Computed values

formula  space group  case  method  remark  result
matlockite (PbFCl)  P4/nmm, #129  (100) face, film 10.2 angstroms in thickness  PBEsol  -  ionization energy 6.36 eV
ordered Mg₀.₅Zn₀.₅O(112̄0) surface  R3m, #160  film 9.8 angstroms in thickness  PBE  -  surface energy γ 1.10 J/m2
ordered Mg₀.₂Zn₀.₈O  Cm, #8  Al atom occupying a Zn lattice site (AlZn) (site 3 of 4), site fraction 1/12  PBE  -  unit-cell edge length a 10.83 Å; cell length b 3.273 Å; c lattice constant 7.988 Å; ⟨d⟩ from the doped site to its 4 NNs 1.811 Å; change in average atomic volume -0.191 %
ordered Sn₀.₅Si₀.₂₅Ge₀.₂₅O₂  Imm2, #44  -  LDA  doubtful: it includes the strain energy of another functional's geometry  excess enthalpy over a mechanical mixture of I41md SnGeO₄ and I41md SnSiO₄ 2.356 meV atom⁻¹